First-principles data

Task: estimate the r2SCAN result for Co<sub>3</sub>MnSe<sub>4</sub> (P-43m, no. 215) (T/K = 600).
Answer: 50% thermal conductivity accumulation frequency 37 1/cm and 90% thermal conductivity accumulation frequency 107 1/cm

Q: What does r²SCAN+U give for BaMn(PO<sub>4</sub>)<sub>2</sub> (P-3, no. 147) (T/K = 600)?
A: The 50% thermal conductivity accumulation frequency is 83 1/cm and the 90% thermal conductivity accumulation frequency is 427 1/cm.

Q: What does r²SCAN+rVV10 give for CsGdMnSe<sub>3</sub> (Cmcm, no. 63) (T/K = 600)?
A: The 50% thermal conductivity accumulation frequency is 40 1/cm and the 90% thermal conductivity accumulation frequency is 128 1/cm.

Task: estimate the r²SCAN+U result for CuCo<sub>3</sub>(PO<sub>4</sub>)<sub>4</sub> (Pm, no. 6) (T/K = 600).
Answer: 50% thermal conductivity accumulation frequency 68 1/cm and 90% thermal conductivity accumulation frequency 220 1/cm

Q: What does r2SCAN give for Eu1 Mo2 O8 Tl1 (P4/nnc, #126) (at T = 300 K)?
A: The 50% thermal conductivity accumulation frequency is 78 1/cm and the 90% thermal conductivity accumulation frequency is 321 1/cm.

Task: estimate the r2SCAN result for VSbO<sub>4</sub> (I4<sub>1</sub>md, no. 109) (T/K = 600).
Answer: 50% thermal conductivity accumulation frequency 89 1/cm and 90% thermal conductivity accumulation frequency 231 1/cm

Task: estimate the r²SCAN+rVV10 result for AuIn5Te8 (C2) (at 600 K).
Answer: 50% thermal conductivity accumulation frequency 18 1/cm and 90% thermal conductivity accumulation frequency 55 1/cm

Q: What does r2SCAN give for CaTa<sub>2</sub>O<sub>6</sub> (Pnma, no. 62) (T/K = 600)?
A: The 50% thermal conductivity accumulation frequency is 80 1/cm and the 90% thermal conductivity accumulation frequency is 229 1/cm.

Task: estimate the r2SCAN result for Tb4N2Se3 (C2/m) (at 600 K).
Answer: 50% thermal conductivity accumulation frequency 49 1/cm and 90% thermal conductivity accumulation frequency 174 1/cm

Q: What does r²SCAN+U give for RbCoF3 (Pm-3m) (at 300 K)?
A: The 50% thermal conductivity accumulation frequency is 87 1/cm and the 90% thermal conductivity accumulation frequency is 280 1/cm.

Q: What does r2SCAN give for NaC<sub>2</sub>O<sub>2</sub> (P2<sub>1</sub>/c, no. 14) (T/K = 300)?
A: The 50% thermal conductivity accumulation frequency is 56 1/cm and the 90% thermal conductivity accumulation frequency is 141 1/cm.

Task: estimate the r²SCAN+U result for LiMnO(AsO4) (P-1) (at 600 K).
Answer: 50% thermal conductivity accumulation frequency 88 1/cm and 90% thermal conductivity accumulation frequency 448 1/cm

Q: What does r²SCAN+U give for V<sub>2</sub>O<sub>3</sub>F (Amm2, no. 38) (T/K = 600)?
A: The 50% thermal conductivity accumulation frequency is 127 1/cm and the 90% thermal conductivity accumulation frequency is 326 1/cm.

Task: estimate the r2SCAN result for Ba<sub>3</sub>In(BO<sub>3</sub>)<sub>3</sub> (R-3, no. 148) (T/K = 300).
Answer: 50% thermal conductivity accumulation frequency 47 1/cm and 90% thermal conductivity accumulation frequency 99 1/cm

Q: What does r²SCAN+U give for PbCrO(BO3) (Pnma) (at 600 K)?
A: The 50% thermal conductivity accumulation frequency is 42 1/cm and the 90% thermal conductivity accumulation frequency is 253 1/cm.

Q: What does r2SCAN give for CrV<sub>3</sub>Se<sub>6</sub> (P-1, no. 2) (T/K = 300)?
A: The 50% thermal conductivity accumulation frequency is 49 1/cm and the 90% thermal conductivity accumulation frequency is 134 1/cm.